compound, symmetry, case, method, remark, result
gaseous Ga(tBu)2, -, name: bis(tert-butyl)gallium, binary-encounter-Bethe (BEB) theory on G0W0 levels//ωB97X-D3(BJ), not checked against measurements, total EI cross section (8 eV) 0.270 Å²; total EI cross section (10 eV) 0.961 Å²; total EI cross section (12 eV) 1.79 Å²; total EI cross section (15 eV) 4.64 Å²; total EI cross section (20 eV) 11.0 Å²; total EI cross section (30 eV) 19.9 Å²
"SiMe3(NHSiMe3) adsorbed on fluorinated bixbyite In2O3(111), with 3.4 bridging F per nm²", -, "non-dissociative adsorption, θ = 0.56 nm⁻²", r²SCAN+rVV10, -, "shortest bond from adsorbate N to surface In 2.65 Å; shortest H···F hydrogen-bond distance (adsorbate N-H donor) 2.03 Å; largest Si-N bond length change, adsorbed minus free molecule 0.074 Å; largest N-H bond length change, adsorbed minus free molecule 0.020 Å; largest Si-C bond length change, adsorbed minus free molecule -0.013 Å"
non-crystalline CaMgSi2O6, -, "reaction Si-O + HF → Si-F + H-O of one molecule with one Si-O bond, transition state for attack on a representative 1.65 Å Si–O bond, attacked Si coordinated by 4 O, leaving O by 2 Si at 121° to that bond", r²SCAN+rVV10, a learned potential made the glass; other bonds change too, Bader charge on Si at the site of attack 3.23 e; leaving O Bader charge -1.54 e; Bader charge on the F atom of the molecule -0.85 e; Bader charge of the transferred hydrogen 0.68 e
zinc blende gallium phosphide, "F-43m, no. 216", "zinc–sulfur defect pair (Zn_{Ga}–S_{P}), ground-state configuration in each charge state", HSE, not checked against measurements, "algebraically smallest eigenvalue of Pij, the elastic dipole tensor, in the 0 charge state (positive if the crystal expands) 0.0 eV; intermediate principal elastic dipole component, charge 0 (sign convention: positive = expansive) 0.3 eV; maximum eigenvalue of the elastic dipole tensor Pij for q = 0 (positive = expansive) 0.3 eV"
polar orthorhombic (Pca21) HfO2 with Sn on 6.25% of the cation sites, -, "clamped to the polar phase's (001) plane at +2% biaxial strain, in its own lowest orientation, one quasi-random Hf30Sn2O64 cell", HSE06 on r²SCAN+rVV10 geometries, not checked against measurements, "HOMO energy relative to the polar Pca2_1 film, anion-aligned -0.03 eV; conduction band minimum relative to that of the polar Pca21 film (aligned at the anions) 0.06 eV"
a-InGaO (In:Ga = 1:2), -, "O atom (bonded to 2 In and 2 Ga; 3.89 Å from the defect) at interstitial H (charge -1; as H on metal; nearest metals In at 1.9 Å, In at 2.0 Å, Ga at 3.2 Å, Ga at 3.2 Å and In at 3.5 Å)", HSE06 on r²SCAN geometries, such values missed their lab check; a learned potential made the glass; usually not the lowest form at this charge; includes a lasting rearrangement of the glass, C_Q(¹⁷O) -3.00 MHz
zirconium silicate (ZrSiO4), "I41/amd, no. 141", "phosphorus–nitrogen defect pair (P_{Si}–N_{O}), charge 0, Cs symmetry, atom: the defect's N, with 1 P, 2 Zr and 2 O as neighbours", r²SCAN, -, largest eigenvalue of the on-site force-constant matrix (all other atoms held fixed) 56.4 eV/Å²; on-site force constant along the intermediate principal axis (all other atoms fixed) 15.9 eV/Å²; self-force constant along the softest principal axis with the rest of the lattice frozen 7.16 eV/Å²
alpha-quartz SiO2, P3221, "Al on Si's site next to a vacancy of O, net spin 1 μB at charge 0 and 0 μB at charge -1", HISS, "one charge is never the lowest (negative U); from an extrapolated curve; such barriers missed their lab check, and real ones can be far lower", "ΔEb for hole capture, q = -1 (classical, from potential energy curves along the configuration coordinate) 1.46 eV"
elementary step NiCl2* → NiCl* + Cl* on NiSi(111) (Ni/Si termination) precovered with 6.9 Cl nm⁻², -, in-plane cell area 1.16 nm², RPBE//rev-vdW-DF2, "this method puts whole depositions too far uphill; the layer rearranges into a higher form than its reference, and a lower one may exist", reaction energy with each species adsorbed separately -0.73 eV
a-In–Ga–Zn–O with cation ratio In:Ga:Zn = 1:1:4, -, "Zn atom (bonded to 4 O; 3.49 Å from the defect) at an O vacancy with one H 4.2 Å away (charge -1; as H on metal; the missing O was bonded to 1 In and 3 Zn; the metals nearest to the vacant site are Ga at 1.5 Å, In at 1.8 Å, Zn at 2.5 Å, Zn at 2.6 Å and Zn at 3.3 Å)", HSE06 on r²SCAN geometries, "such values missed their lab check; a learned potential made the glass; metals trap two of the electrons, and in HSE06 such forms are almost never as stable as charge +1", zinc-67 quadrupolar coupling C_Q 14.1 MHz
Al7BN8, Cm, "interstitial K, an ordered alloy", r²SCAN with HSE06 band edges, a lower state may be missing; the carriers may be the host's own; a further charge may be stable, most positive stable charge state 1 e
YF3(010) facet, -, "reaction Y* + 3 F* + 2 SiI4(g) → Y vacancy + YFI2(g) + 2 SiFI3(g) at a top Y atom (originally bonded to 8 F), surface area of 1.66 nm² per cell", rev-vdW-DF2//r²SCAN+rVV10, r2SCAN+rVV10 missed its lab check on which materials etch, ΔE_overall per atom removed 4.91 eV